Within DFT (r2SCAN), a neutral germanium monovacancy in Sc4Co7Ge6 (space group Im-3m) (34-site supercell, all Δμ = 0 relative to the elemental phases) is found to have a defect formation energy of 3.46 eV.
Within optB88-vdW, a neutral Pt vacancy in PtSTe (space group P3m1) (27-atom cell, from the pure elements) (remark: doubtful: it includes the strain energy of another functional's geometry) is found to have a defect formation energy of 1.58 eV.
A neutral zinc monovacancy in rock-salt ZnO (space group Fm-3m) (32-site supercell, μ_O at the O-rich limit) was studied in DFT (PBE), where its defect formation energy equals 1.06 eV.
A neutral boron monovacancy in BaInBO3F2 (space group P-62c) (48-site supercell, all Δμ = 0 relative to the elemental phases) was studied in MACE-MPA-0 (machine-learned potential), where its defect formation energy equals 7.78 eV.
A neutral arsenic monovacancy in ZrCuSiAs (space group P4/nmm) (32-site supercell, all Δμ = 0 relative to the elemental phases) was studied in DFT (PBE), where its defect formation energy equals 2.11 eV.
Within DFT-LDA, a neutral tellurium antisite on the palladium site in PtPdTe4 (space group P21/c) (24-site supercell, all Δμ = 0 relative to the elemental phases) (remark: doubtful: it includes the strain energy of another functional's geometry) is found to have a defect formation energy of 2.46 eV.
Within r2SCAN+rVV10, a neutral tantalum monovacancy (site 3 of 3) in TiTa3Nb2N6 (space group Pm) (24-site supercell, all Δμ = 0 relative to the elemental phases) (remark: doubtful: it includes the strain energy of another functional's geometry) is found to have a defect formation energy of 1.62 eV.
A neutral oxygen interstitial defect in diamond cubic Si (32-site supercell, all Δμ = 0 relative to the elemental phases) was studied in SCAN (remark: doubtful: it includes the strain energy of another functional's geometry), where its defect formation energy equals -2.71 eV.
A neutral bismuth monovacancy in α-NaFeO2-type KBiS2 (28-site supercell, all Δμ = 0 relative to the elemental phases) was studied in r2SCAN+D4, where its defect formation energy equals 4.93 eV.
A neutral arsenic antisite on the antimony site in ordered AlAs0.5Sb0.5 (space group R3m) (28-site supercell, all Δμ = 0 relative to the elemental phases) was studied in WC (remark: doubtful: it includes the strain energy of another functional's geometry), where its defect formation energy equals -0.56 eV.
Within PET-OMat-S (machine-learned potential), a neutral nitrogen monovacancy (next to 3 Si) in ordered Ge1.5Si1.5N4 (space group P-6) (28-site supercell, all Δμ = 0 relative to the elemental phases) is found to have a defect formation energy of 4.51 eV.
A neutral indium monovacancy in Y2ScInN4 (space group R3m) (32-site supercell, all Δμ = 0 relative to the elemental phases) was studied in DFT-LDA (remark: doubtful: it includes the strain energy of another functional's geometry), where its defect formation energy equals 5.55 eV.
A neutral oxygen monovacancy (next to 1 Ti and 2 V) in TiVO4 (space group Cmmm) (24-site supercell, all Δμ = 0 relative to the elemental phases) was studied in AM05 (remark: doubtful: it includes the strain energy of another functional's geometry), where its defect formation energy equals 3.51 eV.
A neutral chlorine monovacancy (site 2 of 2) in Na3Li3Cl4I2 (space group P2/m) (24-site supercell, all Δμ = 0 relative to the elemental phases) was studied in DFT (PBE) (remark: doubtful: it includes the strain energy of another functional's geometry), where its defect formation energy equals 4.50 eV.
A neutral tin monovacancy in Zr5CuSn3 (space group P63/mcm) (36-site supercell, all Δμ = 0 relative to the elemental phases) was studied in MACE-MPA-0 (machine-learned potential), where its defect formation energy equals 3.57 eV.
A neutral selenium antisite on the tin site in ZrSnSe4 (space group Imma) (24-site supercell, all Δμ = 0 relative to the elemental phases) was studied in DFT (PBEsol) (remark: doubtful: it includes the strain energy of another functional's geometry), where its defect formation energy equals 1.27 eV.
Within MACE-MPA-0 (machine-learned potential), a neutral hydrogen interstitial defect in TiMoN2 (space group P-3m1) (+0.5% biaxial (0001) strain, 36-atom supercell, elemental reference states) is found to have a defect formation energy of 1.42 eV.
A neutral native sulfur interstitial in ordered Hf0.5Zr0.5S2 (space group P-3m1) (36-site supercell, all Δμ = 0 relative to the elemental phases) was studied in PBE+D3(BJ), where its defect formation energy equals 1.20 eV.
A neutral O vacancy in NaSbO2 (space group C2/c) (32-atom cell, from the pure elements) was studied in MACE-MPA-0 (machine-learned potential), where its defect formation energy equals 4.13 eV.
Within PET-OMat-S (machine-learned potential), a neutral gallium monovacancy (site 1 of 3) in Ga3Al3P2As4 (space group P3m1) (36-site supercell, all Δμ = 0 relative to the elemental phases) is found to have a defect formation energy of 3.12 eV.
Within DFT (PBEsol), a neutral nitrogen monovacancy (next to 6 Ti) in HfTi2N3 (space group P-3m1) (24-site supercell, all Δμ = 0 relative to the elemental phases) is found to have a defect formation energy of 2.96 eV.
A neutral zirconium monovacancy in Hf2ZrMoPb2 (space group C2/m) (36-site supercell, all Δμ = 0 relative to the elemental phases) was studied in DFT (PBEsol), where its defect formation energy equals 2.54 eV.
A neutral Ga vacancy (next to 4 P) in Ga3P2As (space group P3m1) (24-atom cell, from the pure elements) was studied in PET-OMat-S (machine-learned potential), where its defect formation energy equals 3.98 eV.
A neutral native tin interstitial in 2H-SnS2 (space group P-3m1) (27-site supercell, μ_S at the S-rich limit) was studied in PBE+D3(BJ), where its defect formation energy equals 2.99 eV.